Task: estimate the DFT (PBEsol) result for Sc4PtAu2Zn (R-3m).
Answer: density of states within about 0.4 eV of the Fermi level 0.732 states/eV per atom

Task: estimate the mTASK result for a nanosheet of BiSnSe (P3m1, No. 156) (1L) (remark: doubtful).
Answer: electron affinity 2.43 eV